Computed values

compound  case  theory  remark  initial-state adsorption energy E_ads (negative values indicate binding) [eV]  overall reaction energy, separated reactants to separated products [eV]  final-state energy before desorption, relative to the separated reactants [eV]  ΔE_des of the gaseous product [eV]
amorphous form of HfF₄  ligand transfer F* + SnCl4 → Cl* + SnFCl3, which hands Cl to a top Hf atom (originally bonded to 6 F), periodic surface cell, 1.39 nm² in area  RPBE//r2SCAN+rVV10  not checked against measurements; one site of one small amorphous model  0.70  0.63  0.78  -0.15